compound, symmetry, system, method, remark, result
Cu3Au-type Mn3Ge, -, "substitutional Fe on the Mn site (Fe_{Mn}), substitution level 1/24", r²SCAN, -, density of states within about 0.4 eV of the Fermi level 0.738 states/eV per atom; spin polarisation near the Fermi level -31.86 %; net spin moment of the cell 73.39 μB; largest spin moment on one atom 3.244 μB
intermetallic GdPdAl (10-10), #189, slab thickness = 6.2 Å, optPBE-vdW, doubtful, density of states within about 0.2 eV of the Fermi level 1.305 states/eV per atom
inverse Heusler Mn2CoGe, F-43m, "(110) surface, 8.0 Å film", r²SCAN, -, density of states within about 0.2 eV of the Fermi level 0.520 states/eV per atom; largest spin moment on one atom 3.729 μB
ZnGePAs, #9, -, GGA-PBEsol, doubtful, mean electron mass 0.06 m_e
AgHg2InS4 (silver mercury indium sulfide), #8, "substitutional Al on the Hg site (Al_{Hg}) (site 1 of 2), substitution level 1/8", LDA, doubtful: it includes the strain energy of another functional's geometry, substitution energy -1.49 eV
Nb2Co, I4/mcm, "(101) surface, 5.7 Å film", r²SCAN, -, work function 4.13 eV
intermetallic Ta2Nb2Ru, #139, "substitutional Sc on the Ta site (Sc_{Ta}), substitution level 1/10", OFR2, -, density of states within about 0.4 eV of the Fermi level 0.713 states/eV per atom
MgIn2P2 (magnesium indium phosphide), #194, "substitutional Sn on the P site (Sn_{P}), substitution level 1/16", r²SCAN, -, lattice constant a 3.953 Å; lattice constant c 17.16 Å; mean distance from the doped site to its 6 nearest neighbours 2.861 Å; change in volume per atom 1.725 %
BaAgCdGe2, F222, -, r²SCAN, -, volume 24.0 Å³/atom
Na2CdSiSe4 (100), #82, slab thickness = 6.7 Å, GGA-PBEsol, -, ionization energy 5.50 eV
MoGa2SbO8, #65, -, r²SCAN, not the ground state; doubtful: two programs disagree under PBEsol, net moment 0.08 μB/atom
intermetallic Sc4AgZnGa2, #166, "substitutional Ta on the Sc site (Ta_{Sc}) (8-fold site), substitution level 1/16", r²SCAN, -, substitution energy 1.74 eV
WV3SeTe7, #8, "neutral vacancy on the Te sublattice (v_{Te}) (site 5 of 7), 36 atoms per supercell", PBEsol+DMFT, -, largest lasting moment of a d shell in the paramagnet 1.354 μB; largest instantaneous moment of a d shell 2.233 μB
Ga4Al3As4Sb3, #1, "substitutional Sn on the As site (Sn_{As}) (site 3 of 4), substitution level 1/8", HSE, doubtful: it includes the strain energy of another functional's geometry, substitution energy 1.88 eV
La6Co2Ni, P-31m, "(10-10) surface, 11.9 Å film", GGA-PBEsol, -, work function 2.90 eV
MoRu2Ni, Imm2, "(100) surface, 8.1 Å film", HISS+SOC, -, computed band gap 0.00 eV